| formula | symmetry | system | method | remark | result |
|---|---|---|---|---|---|
| ordered ZnSe₀.₂₅S₀.₇₅ | P4̄3m | W at an interstitial site (Wᵢ), alloy with an ordered atomic arrangement | HSE06 hybrid DFT | a lower state may be missing; spin-orbit coupling matters here, and is left out; less sure for a partly filled d or f shell; the host's gap may be too narrow; this method missed its lab check | (+3/+2) level relative to the valence band maximum 1.00 eV; (+3/+2) level's depth below the conduction band minimum 2.03 eV; (+2/+1) level relative to the valence band maximum 1.80 eV; (+2/+1) level's depth below the conduction band minimum 1.24 eV |
| ordered Ga₀.₁₂₅Al₀.₈₇₅N | Cm | Re dopant on an Al site (ReAl), ordered-alloy cell, site 4b, N coordination number 4, mean interatomic distance to these N atoms 1.89 Å | r²SCAN with HSE06 band edges | spin-orbit coupling matters here, and is left out; less sure for a partly filled d or f shell; the host's gap may be too narrow | (−1/−2) level relative to the valence band maximum 4.89 eV; (−1/−2) level's depth below the conduction band minimum 0.33 eV |
| diamond-cubic Ge | Fd-3m | S on Ge's site next to interstitial O, in its lowest form at each charge | HSE06 hybrid DFT | - | (+2/+1) level relative to the valence band maximum 0.23 eV; pressure dependence of the (+2/+1) level above E_V, d(E_T − E_V)/dP 10 meV/GPa; linear pressure coefficient of E_CBM − ε(+2/+1) 41 meV/GPa |
| β-Si3N4 | P63/m | Al on Si's site next to C on Si's site, in its lowest form at each charge | DD-r²SCAN | its two charges lie on unlike sites or axes; not checked against measurements | (0/−1) level relative to the valence band maximum 1.93 eV; pressure dependence of the (0/-1) level above E_V, d(E_T − E_V)/dP -38 meV/GPa; linear pressure coefficient of E_CBM − ε(0/-1) 52 meV/GPa |
| an extra Ni atom in amorphous Hf2Si2O5N2 | - | mean over cells' lowest sites | PBEsol on r²SCAN geometries | not checked against measurements; a learned potential made the glass; charge or spin leaves the guest in some cells; inside a band | (+3/+2) level relative to the valence band maximum -0.17 eV |
| HfSiO4 | I41/amd | Se on O's site | HSE06 hybrid DFT | the host's gap may be too narrow | (+4/+2) level relative to the valence band maximum 1.90 eV; (+4/+2) level's depth below the conduction band minimum 5.34 eV; (0/−2) level relative to the valence band maximum 5.89 eV; (0/−2) level's depth below the conduction band minimum 1.35 eV |
| InAl3P4 | P-43m | Rh on Al's site, an ordered alloy | G0W0 from r²SCAN + r²SCAN relaxation energies | less sure for a partly filled d or f shell; the host's gap may be too narrow; a doubtful quasiparticle; not converged with the cell's size; not checked against measurements | (+1/0) level relative to the valence band maximum 0.92 eV |
| InGaZnO4 | P2/m | F on O's site next to W on In's site, with its cations ordered, on the In site with 6 O neighbours at a mean 2.19 Å and the O site with 1 Ga + 3 In neighbours at a mean 2.15 Å, net spin 1 μB at charge +3 and 2 μB at charge +2 | HSE06 hybrid DFT | the pair isn't bound at some charges | (+3/+2) level relative to the valence band maximum 2.45 eV; (+3/+2) level's depth below the conduction band minimum 0.57 eV |
| free-standing 2H-MoTe₂ ML with Mn at one Mo site and an H atom adsorbed beside it | - | - | HSE06 hybrid DFT | the same atoms are lower as another defect; such values missed their lab check | (+1/0) level relative to the valence band maximum 0.32 eV; (+1/0) level's depth below the conduction band minimum 1.25 eV; (+1/0) charge transition level relative to the vacuum level -4.90 eV; (0/−1) level relative to the valence band maximum 0.85 eV; (0/−1) level's depth below the conduction band minimum 0.71 eV; (0/-1) charge transition level relative to the vacuum level -4.36 eV |
| rock-salt PbSe | - | Al at an interstitial site (Alᵢ) | HSE06 + a hydrogenic model with r²SCAN's band mass | a lower state may be missing; spin-orbit coupling matters here, and is left out; this method missed its lab check | (+3/+2) level relative to the valence band maximum 0.72 eV; (+3/+2) level's depth below the conduction band minimum 0.00 eV; (+2/+1) level relative to the valence band maximum 0.72 eV; (+2/+1) level's depth below the conduction band minimum 0.00 eV; (+1/0) level relative to the valence band maximum 0.72 eV; (+1/0) level's depth below the conduction band minimum 0.00 eV |
| tetragonal TiBaO₃ | P4mm | Pd at an interstitial site (Pdᵢ) | r²SCAN with HSE06 band edges + a polaron self-interaction correction | the perfect host is probably unstable at 0 K; a lower state may be missing; less sure for a partly filled d or f shell; the host's gap is unsure | (+2/+1) level relative to the valence band maximum 2.75 eV; (+2/+1) level's depth below the conduction band minimum 0.56 eV |
| zinc-blende CdTe | F4̄3m | As dopant on a Cd site (AsCd) | r²SCAN+rVV10 with HSE06 band edges + a polaron self-interaction correction | spin-orbit coupling matters here, and is left out | (+1/0) level relative to the valence band maximum 1.10 eV; (+1/0) level's depth below the conduction band minimum 0.48 eV |
| cassiterite (SnO₂) | - | Ni dopant on a Sn site (NiSn), spin magnetic moments of 1 and 0 μB in charge states +1 and 0, respectively | DD-r²SCAN | - | (+1/0) level relative to the valence band maximum 1.03 eV; (+1/0) level's depth below the conduction band minimum 2.96 eV |
| monoclinic HfO₂ | P2₁/c | N dopant on an O site complexed with a N dopant on an O site (NO–NO), O sites with 3 Hf ligands, mean bond length 2.08 Å, and 3 Hf ligands, mean bond length 2.08 Å, net spin moment 1 μB when the charge is +3 and 2 μB when it is +2, metastable geometry at charge +2 | HSE06 hybrid DFT | it has rearranged away from the named sites | (+3/+2) level relative to the valence band maximum 2.33 eV; (+3/+2) level's depth below the conduction band minimum 3.39 eV |
| diamond cubic Si | Fd-3m | Au on Si's site next to interstitial Na, in its lowest form at each charge | DD-r²SCAN | the spin is unsure | (0/−1) level relative to the valence band maximum 0.75 eV; pressure dependence of the (0/-1) level above E_V, d(E_T − E_V)/dP 7 meV/GPa; linear pressure coefficient of E_CBM − ε(0/-1) -24 meV/GPa |
| single Hf adatom on a freestanding 1T-HfS₂ monolayer | - | - | r²SCAN+rVV10 + SOC | such values missed their lab check | (+2/+1) level relative to the valence band maximum 0.64 eV; (+2/+1) level's depth below the conduction band minimum 0.92 eV; (+2/+1) charge transition level relative to the vacuum level -6.00 eV; (+1/0) level relative to the valence band maximum 1.03 eV; (+1/0) level's depth below the conduction band minimum 0.54 eV; (+1/0) charge transition level relative to the vacuum level -5.61 eV |
| 3C-SiC | - | Ir dopant on a Si site (IrSi), spin magnetic moments of 0 and 1 μB in charge states +1 and 0, respectively | DD-r²SCAN | - | (+1/0) level relative to the valence band maximum 2.02 eV; (+1/0) level's depth below the conduction band minimum 0.59 eV |
| monolayer puckered SnSe (free-standing) containing Al_Sn | - | - | r²SCAN+rVV10 + SOC | such values missed their lab check | (+1/0) level relative to the valence band maximum 0.81 eV; (+1/0) level's depth below the conduction band minimum 0.49 eV; (+1/0) charge transition level relative to the vacuum level -3.83 eV |
| P on O's site in free-standing monolayer BiOCl | - | - | HSE06 hybrid DFT | one charge is never the lowest in HSE06 (negative U); such values missed their lab check | (+1/0) level relative to the valence band maximum 3.31 eV; (+1/0) level's depth below the conduction band minimum 0.46 eV; (+1/0) charge transition level relative to the vacuum level -4.87 eV; (0/−1) level relative to the valence band maximum 1.55 eV; (0/−1) level's depth below the conduction band minimum 2.22 eV; (0/-1) charge transition level relative to the vacuum level -6.63 eV |
| rhombohedral AlLaO₃ | R3̄c | vacancy on the Al sublattice (VAl), spin magnetic moments of 1 and 0 μB in charge states 0 and -1, respectively | HSE06 hybrid DFT | the same atoms are lower as another defect; one charge is never the lowest (negative U) | (0/−1) level relative to the valence band maximum 1.16 eV; (0/−1) level's depth below the conduction band minimum 4.30 eV |
| adatom of Ni on the S face of free-standing Janus 2H-MoSSe monolayer | - | - | r²SCAN+rVV10 + SOC | such values missed their lab check | (+1/0) level relative to the valence band maximum 0.05 eV; (+1/0) level's depth below the conduction band minimum 1.54 eV; (+1/0) charge transition level relative to the vacuum level -5.76 eV |
| a-SiOC with 9% C and no H, with a single Co interstitial | - | averaged over the lowest-energy site in each cell | DD-PBE0 on r²SCAN geometries | not checked against measurements; the glass is a bond-switching model; this method may prefer other sites | (+1/0) level relative to the valence band maximum 4.15 eV; (0/−1) level relative to the valence band maximum 5.59 eV |
| excess Ag atom in non-crystalline Zn₂SiO₄ | - | averaged over the lowest-energy site in each cell | HSE06 on r²SCAN geometries | not checked against measurements; a learned potential made the glass; a charge between them is left out, as it didn't stay on the guest | (+1/−1) level relative to the valence band maximum 3.67 eV |
| an extra Pd atom in amorphous Si3N4 | - | mean over cells' lowest sites | PBEsol on r²SCAN geometries | not checked against measurements; a learned potential made the glass; the guest binds to a flaw of the glass in some cells; charge or spin leaves the guest in some cells | (0/−1) level relative to the valence band maximum 2.09 eV |